DFT results

When Ti2Mo8AlNi (space group P-1) is calculated with HSE, the average volume per atom is 15 Å³ per atom.

When Ca3LaRh4Sn8 (space group Cm) (pressure: 1 GPa) is calculated with GGA-PBEsol, the average volume per atom is 22 Å³ per atom.

When Sc3S4 (space group C2/m) is calculated with PET-OMat-S (machine-learned potential), the average volume per atom is 20 Å³ per atom.

We ran HSE on V3Pd2Pt (space group P4/mmm) (uniaxial strain ε = +1.6% along [110]) and found that its average volume per atom is 14 Å³ per atom.

When Sr2Ti2P2OF2 (space group I4/mmm) is calculated with GGA-PBEsol, the average volume per atom is 17 Å³ per atom.

When TaNbWMo (space group F-43m) is calculated with MS2, the average volume per atom is 17 Å³ per atom.

We ran AM05 on Mn2AlPt (space group P4/mmm) (remark: not the ground state) and found that its average volume per atom is 13 Å³ per atom.

We ran GGA-PBEsol on Tl2PdO2 (space group Immm) and found that its average volume per atom is 17 Å³ per atom.